DFT results

compound  symmetry  system  theory  remark  change in unrelaxed cleavage energy per Re atom with respect to the pristine crystal [eV]  critical stress σc for rigid cleavage, estimated at the r²SCAN peak-stress opening [GPa]  relative shift of the maximum traction from the pure-crystal value, estimated at the opening of maximum traction in r2SCAN [%]
Mo  Im-3m, cubic  (100) cleavage through a layer of substitutional Re on Mo sites, Re coverage 2.52 atoms nm⁻² or 1 per 4 primitive 1×1 cells, no net cell charge, cleavage through a 1.58 Å interlayer gap  r2SCAN+rVV10 on r2SCAN geometries  not checked against measurements; r2SCAN probably overstates the clean faces' magnetism  0.28  45.4  1.8